DFT results

Crystal & Space group & Functional & Result \\
\hline
Sr3Ca7Ga4 & C2/m & r²SCAN & shortest Ca–Ga bond length 3.09 angstrom; shortest Sr–Ga bond length 3.46 angstrom \\
YScSe3 & Cmcm & r²SCAN & shortest Sc–Se bond length 2.65 angstrom; shortest Y–Se bond length 2.83 angstrom \\
YbAu3 & Pmmn & r²SCAN & nearest-neighbour Au–Au distance 2.95 angstrom; shortest Yb–Au bond length 2.99 angstrom \\
Y2MgGa2 & P4/mbm & r²SCAN & nearest-neighbour Ga–Ga distance 2.57 angstrom; shortest Mg–Ga bond length 2.94 angstrom; shortest Y–Ga bond length 3.01 angstrom \\
CsLa3CCl6 & C2/m & r2SCAN+rVV10 & nearest-neighbour C–C distance 1.43 angstrom; shortest La–C bond length 2.35 angstrom; shortest La–Cl bond length 2.86 angstrom; shortest Cs–Cl bond length 3.53 angstrom \\
Nb5GaB2 & I4/mcm & r²SCAN & nearest-neighbour B–B distance 2.01 angstrom; shortest Nb–B bond length 2.41 angstrom; shortest Nb–Ga bond length 2.70 angstrom \\
PbYCuO3 & Cmcm & r²SCAN & shortest Cu–O bond length 1.82 angstrom; shortest Y–O bond length 2.26 angstrom; shortest Pb–O bond length 2.32 angstrom \\
Cs2Sc2UTe6 & C2/m & r2SCAN+rVV10 & shortest Sc–Te bond length 2.94 angstrom; shortest U–Te bond length 3.05 angstrom; shortest Cs–Te bond length 3.76 angstrom \\